{"formula": "Cu3Si", "sg": "I4/mmm", "xc": "DFT-HSE06", "calculated VBM–CBM gap [eV]": 0.0}
{"formula": "rhombohedral Cd₃Be₄S₆Se", "sg": "R3m, no. 160", "xc": "DFT-PBEsol", "lowest zone-centre optic mode frequency (negative when imaginary) [1/cm]": 31.69, "mean high-frequency relative permittivity": 6.010, "long-wavelength index of refraction (isotropic average)": 2.451, "birefringence Δn (n_e − n_o)": 0.120}
{"formula": "tetragonal Rh₂ZnIn", "sg": "P4/mmm, no. 123", "case": "biaxially strained by +2% in the (110) plane", "xc": "DFT-r2SCAN", "lattice strain Δd/d_0 of the (110) planes [%]": -1.600}
{"formula": "trigonal Ta₂V₃CN₄", "sg": "P3m1, no. 156", "xc": "AM05", "N(E) within ~0.2 eV of E_F [states/eV per atom]": 0.420}
{"formula": "ScBiO4", "sg": "Cmmm", "xc": "DFT (LDA)", "remark": "doubtful: the gap is so narrow that the bands may be inverted", "effective mass of electrons [m_e]": 0.21}
{"formula": "LuMo2Si2", "sg": "I4/mmm", "xc": "WC", "N(E) within ~0.2 eV of E_F [states/eV per atom]": 0.823}
{"formula": "tetragonal IrNiSi", "sg": "P4₂/mmc, no. 131", "xc": "DFT-HSE06", "remark": "without LO-TO splitting", "highest Γ-point phonon frequency [1/cm]": 446}
{"formula": "rhombohedral LuScO₂", "sg": "R-3m, no. 166", "xc": "MS-B86bl", "calculated VBM–CBM gap [eV]": 0.0}